Formula  Symmetry  System  Functional  Remark  Result
Si  -  pair made of a substitutional Ga dopant and a substitutional Pt dopant (Ga_{Si}–Pt_{Si}), total magnetic moment 0 μB for q = +1 and 1 μB for q = 0  HISS + one-dimensional multiphonon theory with HSE06 coupling  from an extrapolated curve; such values missed their lab check badly, and real capture can be far faster  hole-capture cross section of the 0 charge state at room temperature, direct multiphonon process 1e-17 cm²
ferroelectric orthorhombic HfO2  -  Ta atom occupying a Hf lattice site (Ta_{Hf}), total magnetic moment 1 μB for q = -4 and 0 μB for q = -5  DD-r2SCAN + one-dimensional multiphonon theory with HSE06 coupling  an unsure charge correction; the repulsion is overstated; such values missed their lab check badly, and real capture can be far faster  direct multiphonon electron capture cross-section at room temperature, charge state -4 4.4e-22 cm²
gallium nitride GaN  -  pair made of a B atom occupying a Ga lattice site and a Ga vacancy defect (B_{Ga}–v_{Ga}), total magnetic moment 1 μB for q = -2 and 0 μB for q = -3  r2SCAN + one-dimensional multiphonon theory with HSE06 coupling  other routes probably dominate; such values missed their lab check badly, and real capture can be far faster  direct multiphonon electron capture cross-section at room temperature, charge state -2 9.6e-24 cm²
4H-SiC  -  Co at an interstitial site (Co_{i}), total magnetic moment 1 μB for q = 0 and 0 μB for q = -1  HISS + one-dimensional multiphonon theory with HSE06 coupling  one charge is never the lowest (negative U); other routes probably dominate; such values missed their lab check badly, and real capture can be far faster  direct multiphonon electron capture cross-section at room temperature, charge state 0 3.6e-18 cm²
indium gallium zinc oxide InGaZnO4  P2/m, No. 10  pair made of a Sn atom occupying a Ga lattice site and H at an interstitial site (Sn_{Ga}–H_{i}), ordered cation arrangement, net magnetization 1 μB (q = +1), 0 μB (q = 0), local-minimum rather than ground-state structure for q = +1  HSE06 + one-dimensional multiphonon theory  one charge is never the lowest (negative U); the pair isn't bound at some charges; one vibration describes it poorly; other routes probably dominate; such values missed their lab check badly, and real capture can be far faster  hole-capture cross section of the 0 charge state at room temperature, direct multiphonon process 9.9e-17 cm²; hole-capture cross section of the 0 charge state at 150 K, direct multiphonon process 1.4e-16 cm²; hole-capture cross section of the 0 charge state at 450 K, direct multiphonon process 7.9e-17 cm²; hole trapping coefficient at room temperature via direct multiphonon emission, trap charge state 0 prior to capture 8.1e-10 cm³/s; activation energy of the hole capture cross section near 300 K for charge state 0 -0.01 eV
β-Si3N4  -  C at an interstitial site (C_{i}), net magnetization 1 μB (q = -1), 0 μB (q = -2), metastable geometry for q = -2  HSE06 + one-dimensional multiphonon theory  one vibration describes it poorly; from an extrapolated curve; other routes probably dominate; depends on where the coupling is taken; such values missed their lab check badly, and real capture can be far faster  hole-capture cross section of the -2 charge state at room temperature, direct multiphonon process 2.3e-21 cm²; hole-capture cross section of the -2 charge state at 150 K, direct multiphonon process 8.4e-22 cm²; hole-capture cross section of the -2 charge state at 450 K, direct multiphonon process 8.5e-21 cm²; hole trapping coefficient at room temperature via direct multiphonon emission, trap charge state -2 prior to capture 2.7e-14 cm³/s; activation energy of the hole capture cross section near 300 K for charge state -2 0.06 eV
alpha-quartz SiO2  -  C atom occupying a Si lattice site (C_{Si}), total magnetic moment 1 μB for q = -1 and 0 μB for q = -2  DD-r2SCAN + one-dimensional multiphonon theory with HSE06 coupling  it has rearranged away from the named sites; one charge is never the lowest (negative U); the same atoms are lower as another defect; the repulsion is overstated; depends on where the coupling is taken; such values missed their lab check badly, and real capture can be far faster  direct multiphonon electron capture cross-section at room temperature, charge state -1 6.1e-20 cm²